DFT results

Formula & Symmetry & Theory & Result \\
\hline
Na2SrV4O12 & No. 125 & r2SCAN & average Na Bader charge 0.90 e; average Sr Bader charge 1.70 e; average V Bader charge 2.26 e; average O Bader charge -1.05 e \\
RuTaO4 & No. 109 & r2SCAN & average Ru Bader charge 1.62 e; average Ta Bader charge 2.98 e; average O Bader charge -1.15 e \\
NdHo3S6 & No. 11 & r2SCAN & average Nd Bader charge 1.97 e; average Ho Bader charge 1.98 e; average S Bader charge -1.32 e \\
Ce4ZrO10 & No. 166 & r2SCAN & average Ce Bader charge 2.40 e; average Zr Bader charge 2.71 e; average O Bader charge -1.23 e \\
ScNi2Pt & No. 123 & r2SCAN & average Sc Bader charge 1.59 e; average Ni Bader charge -0.21 e; average Pt Bader charge -1.16 e \\
Y3Mg3ZnAl2 & No. 189 & r2SCAN & average Y Bader charge 1.46 e; average Mg Bader charge 1.30 e; average Zn Bader charge -2.96 e; average Al Bader charge -2.65 e \\
RbBaTaO4 & No. 11 & r2SCAN+rVV10 & average Rb Bader charge 0.87 e; average Ba Bader charge 1.61 e; average Ta Bader charge 2.71 e; average O Bader charge -1.30 e \\
MgTiNiRh & No. 216 & r2SCAN & average Mg Bader charge 1.58 e; average Ti Bader charge 1.42 e; average Ni Bader charge -1.09 e; average Rh Bader charge -1.91 e \\
SrRu2O6 & No. 162 & r2SCAN & average Sr Bader charge 1.71 e; average Ru Bader charge 2.13 e; average O Bader charge -0.99 e \\
CsRb2AgF6 & No. 14 & r2SCAN & average Cs Bader charge 0.93 e; average Rb Bader charge 0.91 e; average Ag Bader charge 1.56 e; average F Bader charge -0.72 e \\
Ba2CaWO6 & Fm-3m & r2SCAN & average Ba Bader charge 1.61 e; average Ca Bader charge 1.57 e; average W Bader charge 3.14 e; average O Bader charge -1.32 e \\
NaCaPt2P2 & No. 26 & r2SCAN & average Na Bader charge 0.85 e; average Ca Bader charge 1.44 e; average Pt Bader charge -0.73 e; average P Bader charge -0.41 e \\
La2Pd2Pt6P & No. 38 & r2SCAN & average La Bader charge 1.75 e; average Pd Bader charge -0.16 e; average Pt Bader charge -0.54 e; average P Bader charge 0.09 e \\
La3Ni2Sn2 & No. 71 & r2SCAN & average La Bader charge 1.38 e; average Ni Bader charge -0.80 e; average Sn Bader charge -1.27 e \\
BiPtSbO6 & No. 163 & r2SCAN & average Bi Bader charge 2.12 e; average Pt Bader charge 1.64 e; average Sb Bader charge 3.01 e; average O Bader charge -1.13 e \\
Li2CeMoO4 & No. 119 & r2SCAN+U & average Li Bader charge 0.91 e; average Ce Bader charge 2.02 e; average Mo Bader charge 1.89 e; average O Bader charge -1.43 e \\
C10H8BrN3O2 & No. 2 & r2SCAN+rVV10 & average C Bader charge 0.26 e; average H Bader charge 0.07 e; average O Bader charge -0.51 e; average N Bader charge -0.76 e; average Br Bader charge 0.13 e \\
HgCo2S4 & No. 227 & r2SCAN & average Hg Bader charge 0.54 e; average Co Bader charge 0.82 e; average S Bader charge -0.55 e \\
FeNbSe3 & P21/m & r2SCAN+rVV10 & average Fe Bader charge 0.62 e; average Nb Bader charge 1.58 e; average Se Bader charge -0.73 e \\
SrAl3Si & No. 107 & r2SCAN & average Sr Bader charge 1.34 e; average Al Bader charge 0.36 e; average Si Bader charge -2.42 e \\
TlCeNbO5 & No. 15 & r2SCAN & average Tl Bader charge 0.80 e; average Ce Bader charge 2.44 e; average Nb Bader charge 2.70 e; average O Bader charge -1.19 e \\
Ti3TaCo4 & No. 166 & r2SCAN & average Ti Bader charge 1.34 e; average Ta Bader charge 0.77 e; average Co Bader charge -1.19 e \\
Mn3Ga2Cr12Se24 & No. 119 & r2SCAN & average Mn Bader charge 1.15 e; average Ga Bader charge 1.09 e; average Cr Bader charge 1.27 e; average Se Bader charge -0.87 e \\
CoInSn4 & C2/c & r2SCAN & average Co Bader charge -0.41 e; average In Bader charge 0.17 e; average Sn Bader charge 0.06 e \\
Y3Pt4In4 & No. 71 & r2SCAN & average Y Bader charge 1.78 e; average Pt Bader charge -1.68 e; average In Bader charge 0.35 e \\
ScHfRh & No. 129 & r2SCAN & average Sc Bader charge 1.14 e; average Rh Bader charge -1.89 e \\
FrAg2F7 & C2/c & r2SCAN & average Fr Bader charge 0.98 e; average Ag Bader charge 1.54 e; average F Bader charge -0.58 e \\
BaAg3F12 & No. 167 & r2SCAN & average Ag Bader charge 1.57 e; average Ba Bader charge 1.77 e; average F Bader charge -0.54 e \\
Zr4Sb2AsP & P-3m1 & r2SCAN & average Zr Bader charge 1.57 e; average Sb Bader charge -1.30 e; average As Bader charge -1.77 e; average P Bader charge -1.92 e \\
BaSrCu2P2 & P-3m1 & r2SCAN & average Ba Bader charge 1.29 e; average Sr Bader charge 1.42 e; average Cu Bader charge -0.04 e; average P Bader charge -1.32 e \\
Pd3CuS & No. 4 & r2SCAN & average Pd Bader charge 0.02 e; average Cu Bader charge 0.33 e; average S Bader charge -0.38 e \\
Nb4Mo3Cr & P4/mmm & r2SCAN & average Nb Bader charge 0.52 e; average Mo Bader charge -0.59 e; average Cr Bader charge -0.30 e \\